DFT results

BaCaSn in Pnma, (001) surface, 14.3 Å film
functional: PET-OMat-S (machine-learned potential)
surface energy: 0.45 J/m2

Ga2NAs in #6, neutral missing Ga atom (v_Ga) (site 3 of 6), 24-site supercell, all Δμ = 0 relative to the elemental phases
functional: PBEsol
formation energy: 1.53 eV

TaCoTe5 in #63, 2D slab, 1 monolayer
functional: HSE06
remark: doubtful
work function: 5.18 eV

YInSe2S in #8
functional: HSE06+D3
energy of mixing from YInSe3 and YInS3 in the P3m1 structure: 18.13 meV/atom